| Formula | Space group | System | Theory | Remark | Result |
|---|---|---|---|---|---|
| TaSiC<sub>2</sub> | #156 | uniaxially strained by -3.6% along [0001], zero transverse strain | DFT (PBEsol) | - | mean nearest-neighbour (NN) spacing 1.926 Å; distance from carbon to the closest atom in its first coordination shell 1.834 Å; maximum first-shell C–neighbour separation r<sub>max</sub> 2.107 Å |
| InCu<sub>7</sub>O<sub>4</sub> | #12 | (001) plane strained biaxially by -3%, remaining dimensions unchanged | r2SCAN meta-GGA | - | mean nearest-neighbour (NN) spacing 1.852 Å; distance from copper to the closest atom in its first coordination shell 1.798 Å; maximum first-shell Cu–neighbour separation r<sub>max</sub> 1.821 Å |
| Ta<sub>2</sub>TiC<sub>3</sub> | #164 | uniaxially strained by -3.6% along [0001], zero transverse strain | DFT (PBE) | - | mean nearest-neighbour (NN) spacing 2.185 Å; distance from titanium to the closest atom in its first coordination shell 2.172 Å; maximum first-shell Ti–neighbour separation r<sub>max</sub> 2.172 Å |
| layered alpha-lithium metaaluminate | - | uniaxially strained by +1% along [0001], zero transverse strain | DFT (PBEsol) | - | mean nearest-neighbour (NN) spacing 1.966 Å; distance from oxygen to the closest atom in its first coordination shell 1.917 Å; maximum first-shell O–neighbour separation r<sub>max</sub> 2.115 Å |
| AgAl<sub>3</sub> | #221 | constrained to the CuAl<sub>3</sub> lattice | DFT (PBEsol) | - | mean nearest-neighbour (NN) spacing 2.757 Å; mean bond length between the Ag site and its 12 nearest neighbours 2.757 Å |
| ordered ScIn<sub>0.5</sub>Ga<sub>0.5</sub>Se<sub>3</sub> | #146 | (0001) plane strained biaxially by +2%, remaining dimensions unchanged | DFT (PBEsol) | - | mean nearest-neighbour (NN) spacing 2.659 Å; distance from selenium to the closest atom in its first coordination shell 2.635 Å; maximum first-shell Se–neighbour separation r<sub>max</sub> 2.846 Å |
| RbLuSe<sub>2</sub> | #166 | uniaxially strained by +3% along [0001], zero transverse strain | DFT (PBE) | - | mean nearest-neighbour (NN) spacing 3.024 Å; distance from lutetium to the closest atom in its first coordination shell 2.862 Å; maximum first-shell Lu–neighbour separation r<sub>max</sub> 2.862 Å |
| Mn<sub>2</sub>OS | #11 | (100) plane strained biaxially by -2.4%, remaining dimensions unchanged | DFT (PBEsol) | - | mean nearest-neighbour (NN) spacing 2.137 Å; distance from oxygen to the closest atom in its first coordination shell 2.027 Å; maximum first-shell O–neighbour separation r<sub>max</sub> 2.143 Å |
| HfNiGe<sub>2</sub>Si<sub>2</sub> | #5 | constrained to the TiNiGe<sub>2</sub>Si<sub>2</sub> lattice | DFT (PBEsol) | - | mean nearest-neighbour (NN) spacing 2.566 Å; mean bond length between the Hf site and its 10 nearest neighbours 2.673 Å |
| Al3Ta3N8 | R-3m | on the lattice of Al3V3N8 | DFT (PBE) | - | mean nearest-neighbour (NN) spacing 1.925 Å; avg. 1NN shell distance (Ta site) 1.954 Å |
| Ti2SrBaO6 | P4/mmm | on the lattice of BaSrHf2O6 | DFT (PBEsol) | - | mean nearest-neighbour (NN) spacing 2.217 Å; mean bond length between the Ti site and its 6 nearest neighbours 2.060 Å |
| TiRh | #221 | constrained to the TiCo lattice | DFT (PBE) | - | mean nearest-neighbour (NN) spacing 2.571 Å; mean bond length between the Rh site and its 8 nearest neighbours 2.571 Å |
| Ti<sub>2</sub>CN | #166 | (0001) plane strained biaxially by -3%, remaining dimensions unchanged | DFT (PBE) | - | mean nearest-neighbour (NN) spacing 2.092 Å; distance from nitrogen to the closest atom in its first coordination shell 2.089 Å; maximum first-shell N–neighbour separation r<sub>max</sub> 2.120 Å |
| TaMo3S6Se2 | Imm2 | +2% uniaxial strain along [100], other dimensions held | PBE+D3(BJ) | - | mean nearest-neighbour (NN) spacing 2.432 Å; distance from sulfur to the closest atom in its first coordination shell 2.396 Å; maximum first-shell S–neighbour separation r<sub>max</sub> 2.451 Å |
| scandium(III) oxide | #43 | constrained to the Au<sub>2</sub>O<sub>3</sub> lattice | DFT (PBEsol) | - | mean nearest-neighbour (NN) spacing 2.037 Å; mean bond length between the Sc site and its 4 nearest neighbours 2.119 Å |
| ordered Sc<sub>0.5</sub>In<sub>0.5</sub>N | #6 | uniaxially strained by +3% along [100], zero transverse strain | DFT (PBEsol) | - | mean nearest-neighbour (NN) spacing 2.272 Å; distance from nitrogen to the closest atom in its first coordination shell 2.239 Å; maximum first-shell N–neighbour separation r<sub>max</sub> 2.377 Å |
| Cs<sub>2</sub>CuScCl<sub>6</sub> | #164 | constrained to the Cs<sub>2</sub>CuAlCl<sub>6</sub> lattice | DFT (PBEsol) | - | mean nearest-neighbour (NN) spacing 2.693 Å; mean bond length between the Sc site and its 6 nearest neighbours 2.473 Å |
| sodium niobium oxide | #160 | +0.75% (0001) biaxial strain | DFT (PBE) | doubtful | mean nearest-neighbour (NN) spacing 2.027 Å; distance from oxygen to the closest atom in its first coordination shell 1.893 Å |
| ordered Ga<sub>0.5</sub>Al<sub>0.5</sub>Ru | #225 | constrained to the GaNi<sub>2</sub>Al lattice | DFT (PBEsol) | - | mean nearest-neighbour (NN) spacing 2.482 Å; mean bond length between the Ru site and its 8 nearest neighbours 2.482 Å |
| GeSb<sub>2</sub>S<sub>4</sub> | #119 | constrained to the GeSb<sub>2</sub>Se<sub>4</sub> lattice | DFT (PBEsol) | - | mean nearest-neighbour (NN) spacing 2.757 Å; avg. 1NN shell distance (S site) 2.805 Å |
| GaAlO<sub>3</sub> | #155 | uniaxially strained by +3.6% along [0001], zero transverse strain | DFT (PBE) | - | mean nearest-neighbour (NN) spacing 1.932 Å; distance from aluminum to the closest atom in its first coordination shell 1.906 Å; maximum first-shell Al–neighbour separation r<sub>max</sub> 2.029 Å |
| Ti<sub>3</sub>Ru<sub>5</sub> | #229 | constrained to the Ti<sub>3</sub>Fe<sub>5</sub> lattice | DFT (PBEsol) | - | mean nearest-neighbour (NN) spacing 2.492 Å; mean bond length between the Ru site and its 8 nearest neighbours 2.492 Å |
| WMoN2 | P3m1 | +2.25% uniaxial strain along [0001], other dimensions held | DFT (PBEsol) | - | mean nearest-neighbour (NN) spacing 2.017 Å; distance from nitrogen to the closest atom in its first coordination shell 2.003 Å; maximum first-shell N–neighbour separation r<sub>max</sub> 2.073 Å |
| BaAgAs | #194 | (10-10) plane strained biaxially by +3%, remaining dimensions unchanged | r2SCAN meta-GGA | - | mean nearest-neighbour (NN) spacing 2.963 Å; distance from barium to the closest atom in its first coordination shell 3.527 Å; maximum first-shell Ba–neighbour separation r<sub>max</sub> 3.587 Å |
| Sb<sub>2</sub>SeTe<sub>2</sub> | - | freestanding sheet, +0.75% uniaxial strain along the shortest lattice vector | r2SCAN meta-GGA | - | mean nearest-neighbour (NN) spacing 2.953 Å; thickness between the outermost atoms 7.228 Å; distance from antimony to the closest atom in its first coordination shell 2.810 Å; maximum first-shell Sb–neighbour separation r<sub>max</sub> 3.175 Å; in-plane transverse strain -0.226 % |
| InSbSeTe<sub>2</sub> | - | freestanding sheet, constrained to the BiSbSeTe<sub>2</sub> lattice | DFT (PBE) | - | mean nearest-neighbour (NN) spacing 2.872 Å; thickness between the outermost atoms 6.807 Å; mean bond length between the In site and its 6 nearest neighbours 2.942 Å |
| MoVS<sub>4</sub> | #187 | (0001) plane strained biaxially by +3%, remaining dimensions unchanged | rev-vdW-DF2 | - | mean nearest-neighbour (NN) spacing 2.406 Å; distance from vanadium to the closest atom in its first coordination shell 2.382 Å; maximum first-shell V–neighbour separation r<sub>max</sub> 2.382 Å |
| thallium tetrachlorozincate | #4 | constrained to the Tl<sub>2</sub>ZnBr<sub>4</sub> lattice | DFT (PBE) | - | mean nearest-neighbour (NN) spacing 2.539 Å; avg. 1NN shell distance (Cl site) 2.301 Å |
| ordered Ba<sub>0.5</sub>Ca<sub>0.5</sub>HfO<sub>3</sub> | #6 | constrained to the BaCaTi<sub>2</sub>O<sub>6</sub> lattice | DFT-LDA | - | mean nearest-neighbour (NN) spacing 2.048 Å; mean bond length between the Hf site and its 6 nearest neighbours 1.956 Å |
| Li<sub>2</sub>TaSbO<sub>6</sub> | #146 | under +1.5% shear between [0001] and [11-20] | DFT (PBEsol) | - | mean nearest-neighbour (NN) spacing 1.966 Å; distance from lithium to the closest atom in its first coordination shell 1.977 Å; maximum first-shell Li–neighbour separation r<sub>max</sub> 2.015 Å |
| WMoC | I-4m2 | +1.6% uniaxial strain along [110], other dimensions held | DFT (PBEsol) | - | mean nearest-neighbour (NN) spacing 2.069 Å; distance from tungsten to the closest atom in its first coordination shell 2.052 Å; maximum first-shell W–neighbour separation r<sub>max</sub> 2.154 Å |
| ordered Zr<sub>0.125</sub>Ti<sub>0.875</sub>N | #10 | uniaxially strained by +3.6% along [001], zero transverse strain | DFT (PBEsol) | - | mean nearest-neighbour (NN) spacing 2.118 Å; distance from nitrogen to the closest atom in its first coordination shell 2.084 Å; maximum first-shell N–neighbour separation r<sub>max</sub> 2.236 Å |